First-principles data

Q: What does B3PW91 give for Fe on the Cd site in hawleyite (cadmium sulfide) (1 in 16)?
A: The calculated electronic gap between occupied and empty levels is 1.344 eV, the M_tot per cell is 4 Bohr magnetons and the maximum local spin moment is 3.508 Bohr magnetons.

Q: What does r2SCAN+D3(BJ)-ATM give for O substituting for N (site 5 of 5) in In4Al2N5P (space group P3m1) (1 in 15)?
A: The calculated electronic gap between occupied and empty levels is 0.000 eV.

Q: What does HSE06 give for Mn on the Si site (site 1 of 3) in hexagonal SiGe (space group P6₃mc, No. 186) (1 in 18) (remark: doubtful: the moment doesn't fit the electron count, so bands are partly filled on this k-mesh)?
A: The calculated electronic gap between occupied and empty levels is 0.000 eV, the M_tot per cell is 4 Bohr magnetons and the maximum local spin moment is 4.026 Bohr magnetons.

Task: estimate the HSE06 result for a neutral As vacancy (site 5 of 5) in monoclinic Al₃Ga₃As₅Sb (space group Pm, No. 6) (24-atom cell).
Answer: calculated electronic gap between occupied and empty levels 0.000 eV

Task: estimate the DD-RSH-CAM result for a neutral N vacancy in orthorhombic PNO (space group I2₁2₁2₁, No. 24) (48-atom cell).
Answer: calculated electronic gap between occupied and empty levels 3.655 eV, M_tot per cell 1 Bohr magnetons and maximum local spin moment 0.126 Bohr magnetons

Q: What does PBEsol+U give for Hg on the Cu site in hexagonal Zn₂CuSr₂Sb₃ (space group P6₃/mmc, No. 194) (1 in 6)?
A: The calculated electronic gap between occupied and empty levels is 0.000 eV.

Task: estimate the HSE06 result for Fe on the S site in monoclinic sulfur trioxide (space group P2₁/c, No. 14) (1 in 8).
Answer: calculated electronic gap between occupied and empty levels 2.961 eV, M_tot per cell 2 Bohr magnetons and maximum local spin moment 1.127 Bohr magnetons

Q: What does PBEsol give for Rh substituting for Cu in delafossite YCuO2 (space group R-3m) (14.3% Rh)?
A: The calculated electronic gap between occupied and empty levels is 0.198 eV.